DFT results

r2SCAN run on Th2Al in I4/mcm finished: volume per atom = 28 Å³ per atom
r2SCAN+U run on thortveitite-type cobalt pyroarsenate finished: absolute value of the nuclear quadrupole coupling constant of arsenic = 119 MHz, max. NQR freq. (As) = 59.6 MHz
r2SCAN run on HfRuSi in P-62m finished: G = 116 GPa, E = 295 GPa, Poisson ratio (ν) = 0.27, crystal density = 11 g/cc, bulk modulus B = 214 GPa, universal anisotropy index A^U = 0.20
r2SCAN run on Sr3Pd2Zn in Pnma finished: ⟨q_Bader⟩(Sr) = 1.25 e, ⟨q_Bader⟩(Pd) = -1.69 e, ⟨q_Bader⟩(Zn) = -0.39 e
r2SCAN run on SrAgAl2 in Cmcm finished: Ag 4d electron count per atom (filled states) = 9.7, occupied Ag 4d band center relative to the Fermi level = -5.93 eV, Al 3p electron count per atom (filled states) = 2.6, occupied Al 3p band center relative to the Fermi level = -2.51 eV
r2SCAN run on MoRu3Ga2 in P4/mmm finished: resistivity × MFP, worst axis = 20.8 ×10⁻¹⁶ Ω m²
r2SCAN run on PdCu8 in I4/mmm finished: density of states at the Fermi level = 0.27 per eV per atom
r2SCAN+rVV10 run on Cu2TeCl6 in R-3 finished: electron effective mass m* = 1.10 m0
r2SCAN run on MnAuAsO in P4/nmm finished: principal EFG component V_zz at the Mn site = 6.22 ×10²¹ V/m², (V_xx − V_yy)/V_zz at the Mn site = 0.00, absolute value of the nuclear quadrupole coupling constant of manganese = 49.6 MHz, max. NQR freq. (Mn) = 14.9 MHz, principal EFG component V_zz at the As site = -4.22 ×10²¹ V/m², (V_xx − V_yy)/V_zz at the As site = 0.00
r2SCAN run on HfZr2Se4 in C2/m finished: heat of formation = -1.5 eV per atom
r2SCAN+rVV10 run on Ba(H2PO2)2 (barium hypophosphite) in Ccce finished: density of states effective mass of holes = 3.1 m0, N_v at room temperature = 1.4e+20 per cm³, splitting of the top two valence bands = 0.02 eV
r2SCAN run on ZrPd3In2 in P4/mmm finished: volume per atom = 18 Å³ per atom
r2SCAN run on BaAuIn4 in Cmcm finished: R at λ = 450 nm = 64 %, R at λ = 550 nm = 67 %, R at λ = 633 nm = 71 %, R at λ = 650 nm = 72 %
r2SCAN run on V5Ru6Zn in Cmmm finished: B_0 = 255 GPa
r2SCAN run on Ti3NbGe2C2 in P3m1 finished: R at λ = 450 nm = 48 %, R at λ = 550 nm = 45 %, R at λ = 633 nm = 49 %, R at λ = 650 nm = 49 %
r2SCAN run on SrRh(BO3)2 in R-3 finished: 4d-projected local density of states at the Fermi level per eV per strontium atom = 0.039, 4d-projected local density of states at the Fermi level per eV per rhodium atom = 1.80, 2p-projected local density of states at the Fermi level per eV per boron atom = 0.035, 2p-projected local density of states at the Fermi level per eV per oxygen atom = 0.22
HSE06 run on CrMoO4 in C2/c finished: maximum magnitude of the atomic-sphere moment μ(Cr) = 3.06 μ_B
r2SCAN run on Ti3Co2 in P4/mmm finished: magnetic moment per atom = 0.3 μ_B/atom
r2SCAN run on Ti4MoBi2 in I4/mcm finished: volume per atom = 21 Å³ per atom
r2SCAN run on Cu2O (cuprous oxide) in Fd-3m finished: splitting of the top two valence bands = 0.00 eV
r2SCAN run on BaTiV2O8 in P-3m1 finished: splitting of the top two valence bands = 0.20 eV
r2SCAN run on Mg4AgZn3 in R-3m finished: ⟨V_Bader⟩(Mg) = 6.3 Å³, ⟨V_Bader⟩(Ag) = 31.1 Å³, ⟨V_Bader⟩(Zn) = 27.8 Å³
r2SCAN+rVV10 run on Eu4OCl6 in P63mc finished: ⟨q_Bader⟩(Eu) = 1.57 e, ⟨q_Bader⟩(O) = -1.41 e, ⟨q_Bader⟩(Cl) = -0.81 e
r2SCAN shifted to the HSE06 gap run on K2LiBP2O8 in P2_1/c finished: lowest photon energy with direct absorption coefficient α_dir ≥ 1 μm⁻¹ = 8.19 eV, calculated E_onset − E_g = 0.84 eV, lowest photon energy with direct absorption coefficient α_dir ≥ 10 μm⁻¹ = 9.19 eV, direct-transition absorption coefficient α(589 nm) = 0.00 per μm, theoretical maximum power conversion efficiency of a 0.5 μm thick solar cell from direct absorption = 0.0 %
r2SCAN + SOC run on C24H27N3O8SZn in P1 finished: spin-orbit-induced spin splitting in the valence band = 1 meV, energy separation of the spin-split conduction bands = 0.00 meV
r2SCAN+U run on ZrMoO4 in I41/amd finished: electron effective mass m* = 1.10 m0
r2SCAN run on CaRhPdSn2 in P4/nmm finished: ⟨V_Bader⟩(Ca) = 14.8 Å³, ⟨V_Bader⟩(Rh) = 22.3 Å³, ⟨V_Bader⟩(Pd) = 25.2 Å³, ⟨V_Bader⟩(Sn) = 23.0 Å³
r2SCAN run on VAg2Au8 in P-1 finished: N(E_F) including spin-orbit coupling = 0.35 per eV per atom
r2SCAN run on BaNi2In9 in P6/mmm finished: Ni–In nearest-neighbor distance = 2.52 Å, Ba–In nearest-neighbor distance = 3.85 Å
r2SCAN run on Sc5RuGa4 in P4/mmm finished: calculated band gap = 0.0 eV
r2SCAN run on YCuGa3 in I-4m2 finished: unscreened Drude plasma frequency ħω_p = 4.52 eV, smallest principal Drude plasma energy ħω_p = 3.60 eV, lowest plasmon energy ħω_pl = 14.46 eV, percentage of solar radiation absorbed by an opaque slab = 43 %, visible light transmittance of a 10 nm film = 22 %, hyperbolic bandwidth = 0.00 eV
r2SCAN run on YCuSeS in P3m1 finished: electron effective mass m* = 0.93 m0